Computed values

## ThCr2Si2-type GdIr₂Si₂
DFT-HSE06 results
remark: not the ground state
net magnetic moment μ: 1.4 μ_B/atom

## MnSe₂O₅ (space group C2/c, #15), (001) slab, film thickness 12.7 Å
r²SCAN+rVV10 results
net magnetic moment μ: 0.6 μ_B/atom

## Ni₆Co₈AlRu (space group I4/mmm, #139)
DFT-PBEsol results
net magnetic moment μ: 0.9 μ_B/atom

## CaCo4As2, (100) film, about 14 Å thick (on the ordered crystal's own axes), with Sb for the outermost As
DFT-PBEsol results
remark: doubtful
net magnetic moment μ: 0.3 μ_B/atom

## MnPdP (space group P4/nmm, #129)
DFT (LDA) results
net magnetic moment μ: 0.6 μ_B/atom

## CrRh5 (space group Cmmm), (010) surface, 16.8 Å film
r²SCAN+rVV10 results
net magnetic moment μ: 0.2 μ_B/atom

## V₂PdAgS₄ (space group P3̄m1, #164), (112̄0) slab, film thickness 7.8 Å
r²SCAN+rVV10 results
net magnetic moment μ: 0.4 μ_B/atom

## Ti₂VSn₂S₁₀ (space group C2/m, #12), sheet, 1 layer thick
HSEsol results
net magnetic moment μ: 0.1 μ_B/atom

## FeCo₄Al₃ (space group P4/mmm, #123)
DFT (LDA) results
net magnetic moment μ: 0.6 μ_B/atom

## LaCoBC (space group P4/nmm, #129), (001) slab, film thickness 7.7 Å
vdW-DF-cx results
net magnetic moment μ: 0.0 μ_B/atom

## Ta₂Mn (space group I4/mmm, #139), (001) slab, film thickness 4.8 Å
DFT-HSE06 results
net magnetic moment μ: 0.2 μ_B/atom

## BaMn₂Bi₂ (space group I4/mmm, #139), (101) slab, film thickness 8.6 Å
DFT-HSE06 results
remark: not the ground state
net magnetic moment μ: 1.9 μ_B/atom